Within LAK on r²SCAN geometries, a Ga atom (bonded to 5 O and 1 H; to 5 O without the defect; 2.05 Å from the defect) at interstitial H (charge -1; as H on metal; nearest metals Zn at 1.5 Å, Ga at 2.1 Å, In at 2.6 Å, In at 3.2 Å and Ga at 3.5 Å) in a-InGaZnO (In:Ga:Zn = 2:1:1) (remark: such values missed their lab check; a learned potential made the glass; usually not the lowest form at this charge) is found to have a C_Q (e²qQ/h) of ⁷¹Ga of 16.3 MHz.